formula & space group & case & functional & remark & result \\
\hline
TaVWRu & P4mm & -3% uniaxial strain along [110] & HSE & - & density of states within about 0.2 eV of the Fermi level 0.274 states/eV per atom; mean Fermi velocity 4.326 10⁵ m/s; energy relative to the unstrained cell 13.47 meV/atom; uniaxial stress, positive in tension -9.200 GPa \\
trigonal Pt2TiS3Se3 & P3m1 & - & vdW-DF3-opt2 & - & density of states within about 0.2 eV of the Fermi level 0.181 states/eV per atom \\
LaPt2Mg2 & P4/mmm & - & MS2 & - & density of states within about 0.2 eV of the Fermi level 0.511 states/eV per atom \\
orthorhombic Cu5Au3 & Cmmm & pressure: 3 GPa & PBEsol+D3 & - & density of states within about 0.2 eV of the Fermi level 0.266 states/eV per atom \\
hexagonal SnZrHfC & P-6m2 & - & r²SCAN & - & density of states within about 0.2 eV of the Fermi level 0.366 states/eV per atom \\
orthorhombic CaAu & Cmcm & - & r²SCAN+D4 & - & density of states within about 0.2 eV of the Fermi level 0.500 states/eV per atom \\
trigonal HfLu2N3 & P-3m1 & using the Y2HfN3 cell parameters & WC & - & density of states within about 0.2 eV of the Fermi level 0.178 states/eV per atom \\
TiZn5 & Cmmm & on the lattice of HfZn5 & r²SCAN & - & density of states within about 0.2 eV of the Fermi level 0.461 states/eV per atom \\
cubic Au3MgB & Pm-3m & - & LAK & - & density of states within about 0.2 eV of the Fermi level 0.286 states/eV per atom \\
rhombohedral Ta3C2 & R-3c & - & LDA (VWN) & - & density of states within about 0.2 eV of the Fermi level 0.481 states/eV per atom \\
orthorhombic PtRhHf & Imm2 & - & MS-PBEl & - & density of states within about 0.2 eV of the Fermi level 0.869 states/eV per atom; mean Fermi velocity 3.067 10⁵ m/s \\
Sc3Ga & Pm-3m & - & DFT-LDA & - & density of states within about 0.2 eV of the Fermi level 1.469 states/eV per atom; mean Fermi velocity 2.037 10⁵ m/s; shear modulus (Hill average) 43.97 GPa; Young's modulus (Hill average) 110.4 GPa; elastic constant C11 122.8 GPa; elastic constant C12 51.48 GPa \\
orthorhombic SnZnZrCd & Pmmm & - & HSEsol & - & density of states within about 0.2 eV of the Fermi level 0.263 states/eV per atom; mean Fermi velocity 8.055 10⁵ m/s \\
tetragonal SnScLa2N & P4/mmm & - & vdW-DF & doubtful: the average over energy may be far from the value at the Fermi level itself, and can even change the other way & density of states within about 0.2 eV of the Fermi level 0.973 states/eV per atom \\
tetragonal Sc2S & P4/nmm & - & r²SCAN-L & - & density of states within about 0.2 eV of the Fermi level 0.772 states/eV per atom \\
Pt3Ni2 & C2/m & on the lattice of Rh3Ni2 & HSE & doubtful: the cell isn't fully relaxed & density of states within about 0.2 eV of the Fermi level 0.353 states/eV per atom; spin polarisation near the Fermi level -35.38 %; largest spin moment on one atom 1.184 μB \\
cubic Ni3MgS4 & P-43m & - & GGA-PBEsol & - & density of states within about 0.2 eV of the Fermi level 0.810 states/eV per atom; shear modulus (Hill average) 25.28 GPa; Young's modulus (Hill average) 65.68 GPa; elastic constant C11 99.03 GPa; elastic constant C12 32.22 GPa; elastic constant C44 20.96 GPa \\
tetragonal Bi2PtLa & P4/nmm & - & MS2 & - & density of states within about 0.2 eV of the Fermi level 0.631 states/eV per atom \\
CrB-type YGe & - & under biaxial strain of -0.8% in the (001) plane & WC & - & density of states within about 0.2 eV of the Fermi level 0.523 states/eV per atom; mean Fermi velocity 4.427 10⁵ m/s \\
tetragonal InRh2Fe & P4/mmm & - & r²SCAN & - & density of states within about 0.2 eV of the Fermi level 0.568 states/eV per atom; mean Fermi velocity 3.422 10⁵ m/s; spin polarisation near the Fermi level -43.00 %; largest spin moment on one atom 3.482 μB \\
tetragonal ZnPtSi & P4/nmm & - & HSE03+SOC & - & density of states within about 0.2 eV of the Fermi level 0.331 states/eV per atom \\
hexagonal YSb & P63/mmc & - & DFT-LDA & doubtful & density of states within about 0.2 eV of the Fermi level 0.296 states/eV per atom; mean Fermi velocity 4.626 10⁵ m/s \\
trigonal Al3CuW4 & P3m1 & - & r²SCAN+SOC & - & density of states within about 0.2 eV of the Fermi level 0.521 states/eV per atom \\
tetragonal CdTi2 & I4/mmm & using the Ti2Zn cell parameters & r²SCAN & - & density of states within about 0.2 eV of the Fermi level 0.801 states/eV per atom; mean Fermi velocity 3.049 10⁵ m/s \\